An O atom (bonded to 2 H, and to Si of the surface; donating an H bond to O) of intact adsorbed H2O on SiO2 (amorphous, dried, strained and exposed Si, free OH: 1.4/nm²) (adsorbed at a surface density of 0.69 × 10¹⁴ per cm²) was studied in r2SCAN ΔSCF on r2SCAN+rVV10 geometries (remark: not checked against measurements; one small patch, and a learned potential made the glass; the surface is metastable, as it has a lower form; at best metastable, as a reacted form is lower), where its O 1s binding energy shift relative to O bonded to 2 H in gas-phase H2O equals 1.77 eV, its initial-state component of the O 1s binding energy shift with respect to O coordinated by 2 H atoms in gaseous H2O equals 3.44 eV and its O 1s final-state shift (screening part only) vs. O bonded to 2 H in H2O(g) equals -1.67 eV. Within r2SCAN ΔSCF, a hydroxyl's O at interstitial H (charge -1; with two electrons trapped on metals) in amorphous multicomponent oxide with In, Ga and Zn cations in a mole ratio of 1:2:1 (remark: a learned potential made the glass; without the cell's charged background, about 0.2 eV higher per unit of positive charge; some sites may ionize in a larger cell; most sites include a lasting rearrangement of the glass; most sites are probably less stable than at charge +1) is found to have an O 1s ⟨ΔEb⟩ over 16 sites (zero at the mean O binding energy of the film without defects) of 0.99 eV, an O 1s core-level binding energy shift relative to the O average in the defect-free film (minimum over 16 sites) of -0.06 eV, an O 1s core-level binding energy shift relative to the O average in the defect-free film (maximum over 16 sites) of 1.95 eV, an O 1s core-level binding energy shift relative to the O average in the defect-free film, averaged over the 3 sites bonded to 1 Ga and 1 Zn of 0.93 eV and an O 1s core-level binding energy shift relative to the O average in the defect-free film, averaged over the 5 sites bonded to 1 In and 1 Ga of 0.77 eV. Within HSE06 ΔSCF on r2SCAN geometries, substitutional platinum on the gallium site (PtGa) in monoclinic indium gallium zinc oxide in No. 10 (Ga and Zn ordered in rows, charge -1, atom: O with 2 Zn at 1.89 Å and 1 Ga at 1.90 Å, 2.7 Å from the defect) (remark: such values missed their lab check) is found to have an O 1s core-level shift relative to the same site in the perfect crystal of -1.49 eV and an O 1s core-level binding energy shift relative to the average over O sites in the perfect crystal of -1.43 eV. Within r2SCAN ΔSCF on HSE06 geometries, an O atom (bonded to 1 Si at 1.61 Å and 1 Al at 1.70 Å with an angle of 147°; 0.8 Å into the amorphous SiO2 from the SiO2/HfO2 interface nearest the channel's upper face) in a stack of Al-doped HfO2/SiO2 bilayer on the Si(001) substrate (remark: atoms' shifts narrowly missed their lab check; one small model of the interface) is found to have a ΔEB(O 1s) relative to the average inside the amorphous SiO2 on the upper channel face of -0.48 eV. Within HSE06 ΔSCF on r2SCAN geometries, an O atom (neighbours Zn at 1.94 Å (which has 4 O), Zn at 2.05 Å (5 O), In at 2.09 Å (5 O), In at 2.24 Å (5 O); 2.53 Å from the defect) at interstitial H (charge -1; as H on metal; nearest metals Zn at 1.6 Å, Zn at 1.8 Å, In at 2.2 Å, Zn at 2.6 Å and Zn at 3.4 Å) in amorphous In-Zn oxide (In:Zn = 1:3) (remark: not checked against measurements; a learned potential made the glass; usually not the lowest form at this charge; includes a lasting rearrangement of the glass; without the cell's charged background, about 0.2 eV higher per unit of positive charge) is found to have an O 1s core-level shift (CLS) from the mean O binding energy in the pristine film of 0.10 eV. Within r2SCAN ΔSCF, an O atom (of a hydroxyl; neighbours In at 2.20 Å (which has 5 O), In at 2.25 Å (5 O); H at 0.972 Å; 0.97 Å from the defect) at an O vacancy holding two H (charge +2; as one H on metal and a hydroxyl; the missing O was bonded to 4 In; nearest metals In at 2.1 Å, In at 2.3 Å, In at 2.6 Å, In at 2.6 Å and In at 3.3 Å) in amorphous multicomponent oxide with In, Ga and Zn cations in a mole ratio of 4:2:3 (remark: a learned potential made the glass; without the cell's charged background, about 0.2 eV higher per unit of positive charge) is found to have an O 1s core-level shift (CLS) from the mean O binding energy in the pristine film of 1.70 eV. A defect pair of hydrogen at an interstitial site and substitutional fluorine on the oxygen site (H_i–F_O) in monoclinic gallium sesquioxide (charge 0, on the O site with 3 Ga at 1.84 to 1.94 Å, atom: O with 3 Ga at 1.84 to 1.87 Å, 2.3 Å from the defect) was studied in HSE06 ΔSCF on r2SCAN geometries (remark: such values missed their lab check), where its O 1s core-level shift relative to the same site in the perfect crystal equals -0.69 eV and its O 1s core-level binding energy shift relative to the average over O sites in the perfect crystal equals -0.56 eV. An O atom (neighbours Ga at 1.86 Å (which has 4 O), Zn at 1.93 Å (4 O), In at 2.28 Å (5 O), In at 2.63 Å (4 O); 2.73 Å from the defect) at an O vacancy (charge 0; the missing O was bonded to 2 In and 2 Zn; nearest metals In at 1.8 Å, In at 2.2 Å, Zn at 2.4 Å, Zn at 3.0 Å and Zn at 3.4 Å) in amorphous multicomponent oxide with In, Ga and Zn cations in a mole ratio of 1:1:4 was studied in r2SCAN ΔSCF (remark: not checked against measurements; a learned potential made the glass; it may ionize in a larger cell), where its O 1s core-level shift (CLS) from the mean O binding energy in the pristine film equals 0.31 eV.